{"formula": "amorphous In-Zn oxide (In:Zn = 5:1)", "case": "O atom (bonded to 3 In; 2.39 Å from the defect) at interstitial H (charge -1; as H on metal; nearest metals Zn at 1.7 Å, In at 1.9 Å, In at 2.3 Å, In at 3.1 Å and In at 3.4 Å)", "xc": "r²SCAN", "remark": "such values missed their lab check; a learned potential made the glass; usually not the lowest form at this charge", "nuclear quadrupole coupling constant C_Q of ¹⁷O [MHz]": 3.94, "quadrupole asymmetry parameter η": 0.48}
{"formula": "bare (111)-oriented copper surface", "case": "surface Cu atom (bonded to 9 Cu, and to Br of the adsorbate; level with the adsorbate-free surface's top heavy atom; one of 9 alike) beside reacted SbBr3 (split into Sb (on Cu) and 3 × Br (on Cu)), coverage 1.14 per nm²", "xc": "r²SCAN+rVV10", "remark": "other products may be lower", "lower end of the Cu–Cu bond-length range [Å]": 2.44, "longest Cu–Cu bond length [Å]": 2.56, "substrate–adsorbate bond distance d(Cu–Br) [Å]": 2.50}
{"formula": "HfO2", "sg": "Pca21", "case": "La on Hf's site next to Ta on Hf's site, charge +1, spin 1/2, about C1 symmetry, nucleus: Hf with 7 O at 2.02 to 2.24 Å, 2.09 Å from the atom with the most spin", "xc": "r²SCAN on HSE06 geometries", "remark": "a lower, rearranged state exists; the electron may be partly the host's own", "spin-up minus spin-down electron count in the atom's Voronoi cell [electrons]": -0.011}
{"formula": "freestanding anatase-phase (I41/amd) TiO2 nanosheet with (101) faces and 6 cation layers", "case": "2×1 cell, bare, doped with 1 Be for Ti and 1 O vacancy per 39 Å² cell, dopants in the second cation layer", "xc": "PBEsol on r²SCAN+rVV10 geometries", "remark": "not checked against measurements", "solution energy (taking up wurtzite BeO and giving off rutile TiO2) [eV per Be]": 2.001, "doping-induced shift of the dopant-side vacuum level relative to the far-side vacuum level [eV]": 0.52}
{"formula": "antipolar orthorhombic (Pbca) ZrO2 with Er on 6.25% of the cation sites and compensating vacancies on 1.56% of the O sites", "case": "clamped to the polar phase's (111) plane at 0% biaxial strain, in its own lowest orientation, one quasi-random Zr30Er2O63 cell", "xc": "HSE06 on r²SCAN+rVV10 geometries", "remark": "not checked against measurements; 4f levels left out", "calculated band gap (counting any defect levels) [eV]": 4.9}
{"formula": "amorphous In-Zn oxide (In:Zn = 2:1)", "case": "O atom (bonded to 1 In and 3 Zn; 1.97 Å from the defect) at interstitial H (charge +1; as a hydroxyl; nearest metals Zn at 2.4 Å, In at 2.5 Å, In at 2.6 Å, In at 2.7 Å and Zn at 2.8 Å)", "xc": "r²SCAN", "remark": "such values missed their lab check; a learned potential made the glass", "nuclear quadrupole coupling constant C_Q of ¹⁷O [MHz]": -2.16, "quadrupole asymmetry parameter η": 0.83}
{"formula": "(0001) surface of β-Si3N4 covered with 6.0 F/nm² and 6.0 NH/nm²", "case": "ligand transfer F* + SiCl2(CH3)2 → Cl* + SiFCl(CH3)2, which hands Cl to a top Si atom (originally bonded to 3 N and 1 F), 1.50 nm² cell", "xc": "transition-state theory on r²SCAN+rVV10", "remark": "this method missed its lab check on barriers", "log10 of the reaction rate per free site (s⁻¹) from the gas at 1 Torr and 150 °C": -22.2, "log10 of the reaction rate per free site (s⁻¹) from the gas at 1 Torr and 250 °C": -18.0, "log10 of the reaction rate per free site (s⁻¹) from the gas at 1 Torr and 350 °C": -15.1, "base-10 logarithm of the forward rate constant in s⁻¹ at 150 °C, with the adsorbed state as the initial state": -14.9, "base-10 logarithm of the forward rate constant in s⁻¹ at 250 °C, with the adsorbed state as the initial state": -9.9, "base-10 logarithm of the forward rate constant in s⁻¹ at 350 °C, with the adsorbed state as the initial state": -6.5}
{"formula": "H-covered Si0.5Ge0.5(100) surface (2×1, 1 H on each dimer atom)", "case": "etch step H2O2(g) → H2O (near the surface, with no covalent bond to it) + O (on the site's neighbour Ge and a further Ge), with the surface's Ge-Ge parted (the first reaction of H2O2 near the Si-Ge back bond of (*Ge)(*GeH)(*Si)SiH), near the site: one Ge that starts bonded to Si at 2.40, Ge at 2.43, Ge at 2.45 and Ge at 2.45 Å, 1.22 nm² cell", "xc": "r²SCAN+rVV10", "remark": "one random arrangement of the alloy", "ZPE(TS) − ZPE(adsorbed reactant) [eV]": -0.09, "change in zero-point energy from the separated reactants to the transition state [eV]": -0.06, "ZPE(adsorbed reactant state) − ZPE(separated reactants) [eV]": 0.03}
{"formula": "single tin adatom at an A-type step, with its square microfacet, on Pt(111)", "xc": "transition-state theory on r²SCAN+rVV10 with PBEsol's prefactor", "remark": "this method missed its lab check on barriers; the slab's magnetism may be an artefact", "hop-over (roll-over) step-descent rate per path at 25 °C [s⁻¹]": 1.1e+06, "hop-over (roll-over) step-descent rate per path at 100 °C [s⁻¹]": 1.9e+07, "hop-over (roll-over) step-descent rate per path at 250 °C [s⁻¹]": 5.1e+08, "hop-over (roll-over) step-descent rate per path at 400 °C [s⁻¹]": 3.1e+09}
{"formula": "the reaction Ir(acac)(CO)2* → Ir(CH3C(O)CC(CH3)O)(CO)2* + H* on Ir(211) precovered with 7.7 CO per nm²", "case": "1.82 nm² cell, acac: acetylacetonate", "xc": "harmonic transition-state theory on rev-vdW-DF2", "remark": "this method missed its lab check on clean surfaces' barriers; the barrier may be far too high, as the path may not begin at the reactant's lowest pose; may be too fast, as any rise to the separated fragments isn't counted", "log10(s_r) at 300 °C, with s_r the reactive sticking coefficient without blocking by the layer": 0.0}
{"formula": "amorphous In-Ga oxide (In:Ga = 1:5)", "case": "O atom (bonded to 1 In and 2 Ga; 3.13 Å from the defect) at interstitial H (charge +1; as a hydroxyl; nearest metals Ga at 2.5 Å, Ga at 2.6 Å, In at 2.8 Å, Ga at 2.8 Å and Ga at 2.8 Å)", "xc": "LAK on r²SCAN geometries", "remark": "such values missed their lab check; a learned potential made the glass; includes a lasting rearrangement of the glass", "nuclear quadrupole coupling constant C_Q of ¹⁷O [MHz]": 4.96}
{"formula": "interstitial Al at the Σ5 (210)[001] symmetric tilt grain boundary in rock-salt TiN", "case": "one solute atom per 0.80 nm²", "xc": "GGA-PBEsol", "remark": "not checked against measurements", "Rice-Wang strengthening energy per solute atom (positive = strengthening, negative = embrittling), solute in its most stable site on either fracture surface [eV]": -0.87}
{"formula": "cubic In2O3", "case": "Tc_In, on the In site with 6 O neighbours at a mean 2.18 Å, net spin 2 μB at charge +2 and 3 μB at charge +1, in a metastable form at charge +2", "xc": "r²SCAN", "remark": "such energies were too low in their lab check", "classical (Franck-Condon) emission energy for radiative electron capture at charge +2 [eV]": 0.45}
{"formula": "amorphous SiO2 surface with 4.1 OH groups per square nanometer", "case": "reaction O-H* + O-Al(acac)2* → (O)2Al(acac)* + Hacac (later ligand exchange; following O-H* + Al(acac)3 → O-Al(acac)2* + Hacac; the grafted Al is bonded to one O of the surface), 1.45 nm² cell", "xc": "r²SCAN+rVV10", "remark": "one patch of a glass that a learned potential made", "saddle-point distance R(H···O) of the bond formed in the reaction [Å]": 1.39, "saddle-point distance R(Al···O) of the bond formed in the reaction [Å]": 2.04, "TS bond length of the scissile O-H bond [Å]": 1.06, "interatomic Al-O distance at the TS for the shorter of two bonds that break [Å]": 1.84, "transition-state Al-O bond length, longer of the two bonds broken [Å]": 2.77}
{"formula": "amorphous Ga-Zn-O with Ga:Zn = 5:1", "case": "Zn atom (bonded to 4 O; 2.62 Å from the defect) at interstitial H (charge -1; as a hydroxyl; nearest metals Ga at 2.5 Å, Zn at 2.6 Å, Ga at 2.7 Å, Zn at 2.8 Å and Ga at 3.0 Å)", "xc": "LAK on r²SCAN geometries", "remark": "such values missed their lab check; a learned potential made the glass; metals trap two of the electrons", "nuclear quadrupole coupling constant C_Q of ⁶⁷Zn [MHz]": -15.8}
{"formula": "amorphous silicon oxycarbide with 9% C and no H (modelled as Si42C10O64)", "case": "reaction Si-O + CH3OH → Si-OCH3 + H-O of one molecule with one Si-O bond, lowest found in a search over such bonds", "xc": "r²SCAN on r²SCAN+rVV10 geometries", "remark": "barely checked against measurements; the glass is a bond-switching model; probably about 0.2 eV too low, to judge by coupled cluster on molecules", "transition-state energy relative to the gas-phase molecule and pristine glass [eV]": -0.19}
{"formula": "bare InP(110) surface", "case": "recoil ejection of P from the surface, kick 25° from the outward normal at a random open azimuth to the P atom, which has 3 P-In bonds to the surface and lies 0.01 Å below the highest atom, 1.47 nm² cell at 0 K, one trajectory after a recoil of 7.278 eV", "xc": "r²SCAN molecular dynamics", "vertical rise Δz of P at 109.46 fs [Å]": 3.51}
{"formula": "polar orthorhombic (Pca21) Hf0.5Zr0.5O2 with Y on 6.25% of the cation sites and Ta on 6.25% of the cation sites", "case": "(001) film at -2% biaxial strain, one quasi-random Hf14Zr14Y2Ta2O64 cell, lowest unconstrained path found for polarization reversal in 32 formula units", "xc": "HSE06 on r²SCAN+rVV10 geometries", "remark": "not checked against measurements; the path passes a structure below both polar states", "polarization switching barrier [meV per formula unit]": 35.8}
{"formula": "Ta", "sg": "Im-3m", "case": "Rh diffusion via vacancies, on Ta's site, paired with a vacancy of Ta", "xc": "r²SCAN", "Bader charge on Rh at the saddle point [e]": -1.21, "Rh magnetic moment at the saddle point [μ_B]": 0, "defect relaxation volume in the saddle-point configuration [Å³]": -11.2, "minimum Rh-Ta distance at the transition state [Å]": 2.72}
{"formula": "oxidative addition NiCl2(g) + CH4(g) → NiH(CH3)Cl2(g)", "xc": "PBE0-D3(BJ)//ωB97X-D3(BJ) (ωB97X-V for some structures)", "remark": "the same calculation in ωB97M-V missed its lab check on transition metals' reaction enthalpies; a species has a lower, rearranged form", "enthalpy change from reactants to products at 298 K [kJ/mol]": 176.5}
{"formula": "(001)-oriented polar orthorhombic Hf0.5Zr0.5O2 (space group Pca2_1) between short-circuited (110)-oriented molybdenum electrodes", "case": "8 cation planes thick, ordered alloy, at -2% biaxial strain, bcc Mo strained to fit the film, abrupt single-domain model, polarization counted from cubic fluorite", "xc": "r²SCAN+rVV10", "remark": "not checked against measurements", "out-of-plane E-field in the film (negative if depolarizing) [MV/cm]": 1.4}
{"formula": "monoclinic ZrO2", "sg": "P21/c", "case": "nearest-neighbor Ge_Zr–C_O pair, charge -1, spin 1/2, on the O site with 4 Zr at a mean 2.21 Å, about C1 symmetry, nucleus: C with 1 Ge at 1.91 Å and 3 Zr at 2.32 to 2.50 Å, part of the defect and with the most spin", "xc": "DD-PBE0 on HSE06 geometries", "remark": "this charge is never the stable one", "¹³C isotropic hyperfine parameter a_iso [MHz]": 44.7, "¹³C anisotropic hyperfine parameter b (A∥ = a + 2b) [MHz]": 61.2, "spin-up minus spin-down electron count in the atom's Voronoi cell [electrons]": 0.726}
{"formula": "a shorted capacitor of polar (Pca21) ZrO2 (001) between Mo(110) electrodes", "case": "8 cation planes thick, bcc Mo strained to fit the film, abrupt single-domain model, polarization counted from cubic fluorite, with 1 O added for each outermost cation at its top interface, at the top electrode", "xc": "LDA on r²SCAN+rVV10 geometries", "remark": "the same calculation in r2SCAN+rVV10 missed its lab check; includes any change in the interface's bonding", "ferroelectric modulation of the electron barrier height (polarisation away from minus towards the electrode) [eV]": 0.19}
{"formula": "ZrSi2", "sg": "Cmcm", "case": "isolated [100] wire in vacuum, 1.32 nm in diameter,, 30 atoms per repeat, as Zr10Si20, 300 K, current along the wire", "xc": "RPBE on rescaled r²SCAN geometries", "remark": "not checked against measurements; partly reconstructed from the ideal cut", "Sharvin conductance [G₀]": 3.81, "ballistic conductance per unit cross-sectional area [×10¹⁵ S/m²]": 0.214, "ratio of ballistic conductance per cross-sectional area to that of the bulk": 0.628, "conductivity ratio σ/σ_bulk assuming equal, constant relaxation times": 0.241}
{"formula": "MgZnSe2", "sg": "P-4m2", "case": "Cr_i, an ordered alloy", "xc": "r²SCAN+rVV10 with HSE06 band edges", "remark": "a lower state may be missing; less sure for a partly filled d or f shell; a charge may not be stable; an unsure finite-size correction; the host's gap may be too narrow", "(+3/+2) charge transition level above the VBM [eV]": 0.05, "(+3/+2) charge transition level below the CBM [eV]": 2.89}
{"formula": "Hf", "sg": "P63/mmc", "case": "C migration by the interstitial mechanism", "xc": "RPBE on rescaled r²SCAN geometries", "remark": "the same calculation in r2SCAN missed its lab check on diffusivities", "migration barrier for 3D diffusion without ZPE correction [eV]": 2.73, "3D diffusion barrier with r2SCAN zero-point correction [eV]": 2.70}
{"formula": "the gas-phase protolysis Co(tmeda)Cl2 + HN(CH3)2 → Co(N(CH3)2)(tmeda)Cl + HCl", "case": "tmeda: tetramethylethylenediamine", "xc": "r²SCAN-D4//ωB97X-D3(BJ)", "remark": "the same calculation in ωB97M-V missed its lab check on transition metals' reaction enthalpies", "enthalpy change from reactants to products at 298 K [kJ/mol]": 118.7}
{"formula": "Au", "sg": "Fm-3m", "case": "interstitial N diffusion", "xc": "RPBE on rescaled r²SCAN geometries", "remark": "the same calculation in r2SCAN missed its lab check on diffusivities", "migration barrier for 3D diffusion without ZPE correction [eV]": 0.64, "3D diffusion barrier with r2SCAN zero-point correction [eV]": 0.60}
{"formula": "Al_Sn defect in a free-standing SnO monolayer", "xc": "rev-vdW-DF2", "remark": "such values missed their lab check", "(+1/0) charge transition level above the VBM [eV]": 1.98, "(+1/0) charge transition level below the CBM [eV]": 1.06, "position of the +1/0 defect transition level relative to E_vac [eV]": -3.60}
{"formula": "amorphous In-Ga-O with In:Ga = 1:1", "case": "Ga atom (neighbours O at 1.81, 1.82 and 1.83 Å; H at 1.74 Å; nearest metal Ga at 2.90 Å; 1.74 Å from the defect) at an O vacancy holding one H (charge +1; as H on metal; the missing O was bonded to 1 In and 2 Ga; nearest metals Ga at 1.9 Å, Ga at 1.9 Å, In at 2.4 Å, In at 3.4 Å and Ga at 3.5 Å)", "xc": "LAK ΔSCF on r²SCAN geometries", "remark": "not checked against measurements; a learned potential made the glass; without the cell's charged background, about 0.2 eV higher per unit of positive charge", "Ga 2p core-level binding energy shift relative to the Ga average in the defect-free film [eV]": 0.44}
{"formula": "oxidative addition NiCl2(g) + SiHCl3(g) → NiH(SiCl3)Cl2(g)", "xc": "PBE0-D3(BJ) on a saddle from the learned potential OrbMol-v2", "remark": "not checked against measurements; DFT didn't confirm this saddle; a far lower saddle may exist", "transition-state electronic energy relative to the separated reactants (quintet path, step 1 of 2) [kJ/mol]": 447.4, "transition-state electronic energy relative to the separated reactants (quintet path, step 2 of 2) [kJ/mol]": 391.3}
{"formula": "zinc-blende BN", "case": "nearest-neighbor Va_N–C_B pair, charge +1, spin 1/2, about C3v symmetry, nucleus: N with 1 C at 1.47 Å and 3 B at 1.58 to 1.59 Å, 1.47 Å from the atom with the most spin, mean of 3 alike", "xc": "HSE", "principal component of A(¹⁴N) with the smallest absolute value [MHz]": -0.51, "¹⁴N A-tensor eigenvalue of intermediate magnitude [MHz]": -0.82, "A(¹⁴N) principal value (largest in magnitude) [MHz]": 5.17, "core spin-polarisation contribution to the ¹⁴N Fermi contact term [MHz]": -0.86}